First-principles data

DFT (PBEsol) predicts that Fe4Sb2TeSe (space group P-6m2) (1 + 1 superlattice) has a net magnetization of 0.63 Bohr magnetons per atom. DFT (PBEsol) predicts that TiVO4 (space group P-421m) (2 + 2 superlattice) has a net magnetization of 0.17 Bohr magnetons per atom. DFT (PBEsol) predicts that AlCd2Cu2InMn2 (space group P4mm, No. 99) ((2,2) superlattice) (remark: doubtful: differences from other cells or methods may come from unequal k-meshes, smearings or other settings) has a net magnetization of 0.72 Bohr magnetons per atom. DFT-LDA gives Fe2PSSb2 (space group Pm, No. 6) a net magnetization of 0.18 Bohr magnetons per atom. DFT (PBE) gives B6Fe4NiPt (space group Amm2, No. 38) ((1,1) superlattice) a net magnetization of 0.23 Bohr magnetons per atom. r2SCAN meta-GGA predicts that CrNi3 (space group Pmmn, No. 59) (remark: not the ground state) has a net magnetization of 0.52 Bohr magnetons per atom. DFT (PBE) predicts that ZnMnSeS (space group P3m1) (4 + 4 superlattice) has a net magnetization of 1.25 Bohr magnetons per atom. r2SCAN meta-GGA gives MgVAsP (space group P-6m2) (2 + 2 superlattice) a net magnetization of 0.21 Bohr magnetons per atom. LDA (VWN) predicts that a nanosheet of SSeV (bilayer, parallel stacking, Se over S) has a net magnetization of 0.00 Bohr magnetons per atom. PW91 gives Ta2MoCo (space group Fm-3m) a net magnetization of 0.23 Bohr magnetons per atom. r2SCAN meta-GGA predicts that Br3Cs2I3V2 (space group P-3m1, No. 164) ((2,2) superlattice) (remark: not the ground state) has a net magnetization of 0.60 Bohr magnetons per atom. LAK predicts that FeCuNi2 (space group P2/m) has a net magnetization of 1.11 Bohr magnetons per atom. revPBE predicts that Fe4MnPd2Pt (space group Pmmm, No. 47) ((1,1) superlattice) has a net magnetization of 1.91 Bohr magnetons per atom. SCAN gives AuCo2Zn (space group C2/m, No. 12) a net magnetization of 0.87 Bohr magnetons per atom. DFT (PBEsol) predicts that CoFe2NiPt3Rh (space group Pmm2, No. 25) ((1,1) superlattice) has a net magnetization of 1.29 Bohr magnetons per atom. DFT (PBE) gives Co4IrPdPt2 (space group P2/m, No. 10) ((1,1) superlattice) a net magnetization of 1.09 Bohr magnetons per atom. LDA+U predicts that a nanosheet of cobaltous chloride has a net magnetization of 1.00 Bohr magnetons per atom. DFT (PBEsol) predicts that alpha-elemental iron has a net magnetization of 2.13 Bohr magnetons per atom. Measurements on it find a saturation moment per atom of 2.22 μB (from saturation magnetisation). DFT-LDA predicts that MoVTeSSe2 (space group P3m1) (1 + 1 superlattice) has a net magnetization of 0.12 Bohr magnetons per atom. DFT (PBEsol) gives CrN3TiV (space group P-3m1, No. 164) a net magnetization of 0.34 Bohr magnetons per atom. PBE+D3(BJ) predicts that a sheet of Ce2TeI2 (two layers, turned 180°, I over I) has a net magnetization of 0.47 Bohr magnetons per atom. DFT (PBE) predicts that C2Cr2NbRu (space group P4mm, No. 99) has a net magnetization of 0.11 Bohr magnetons per atom. DFT-LDA predicts that a sheet of VTe2 has a net magnetization of 0.29 Bohr magnetons per atom. DFT (PBEsol) gives BaEuCoAgAs2 (space group Pmm2) (1 + 1 superlattice) a net magnetization of 1.23 Bohr magnetons per atom. DFT (PBE) gives SrFeO2 (space group P4/mmm) a net magnetization of 0.74 Bohr magnetons per atom. r²SCAN+rVV10 gives GaNi3 (space group Pm-3m, No. 221) a net magnetization of 0.25 Bohr magnetons per atom. Experiment gives GaNi3 (Pm-3m) a saturation moment per atom of 0.029 μB (doped with 0.1 at.% Fe; printed per Fe atom, magnetization). SCAN gives CHg2Mn6N (space group P4/mmm, No. 123) a net magnetization of 2.11 Bohr magnetons per atom. PBEsol+U predicts that a nanosheet of BrClNi (bilayer, 180° twist, Cl on top of Br) has a net magnetization of 0.67 Bohr magnetons per atom. DFT-LDA gives NbVO4 (space group Cmmm) (1 + 1 superlattice) a net magnetization of 0.30 Bohr magnetons per atom. WC predicts that CaO6ReScSr (space group F-43m, No. 216) ((1,1) superlattice) (remark: doubtful) has a net magnetization of 0.06 Bohr magnetons per atom. DFT (PBE) gives L12 Ni3Pt (space group Pm-3m) a net magnetization of 0.61 Bohr magnetons per atom. Experimentally, it has a saturation moment per atom of 0.38 μB (Cu3Au type (L1_2), ordered, annealed, ordered; extrapolated to 0 K). r²SCAN+rVV10 gives CoCuNi (space group P3m1, No. 156) a net magnetization of 0.81 Bohr magnetons per atom.